Formula; Space group; Case; Method; Substitution energy [eV]
MgZnSiGeO6; R3; gallium dopant on a magnesium site, 1 in 4; PBE; 4.5